DFT results

With r²SCAN+rVV10, we obtain for polar orthorhombic (Pca21) ZrO2 with Ca on 6.25% of the cation sites and Ta on 12.5% of the cation sites (stress-free, one quasi-random Zr26Ta4Ca2O64 cell, single domain, axis 1 the long one and 3 along the polarization as counted from fluorite) a clamped-ion piezoelectric constant e33 of 0.62 C/m², an internal-strain part of the piezoelectric constant e33 of -2.13 C/m² and a clamped-ion elastic constant C33 of 429 GPa.

With r²SCAN+rVV10, we obtain for Sn-alloyed polar Pca2₁ ZrO2 with Sn on 6.25% of cation sites ((001)-oriented film, ε = 0% (biaxial), one Zr30Sn2O64 special quasirandom structure, monodomain, x1 along the long cell axis, x3 along P referenced to fluorite) a clamped-ion piezoelectric constant e33 of 0.64 C/m², an internal-strain part of the piezoelectric constant e33 of -2.69 C/m² and a clamped-ion elastic constant C33 of 423 GPa.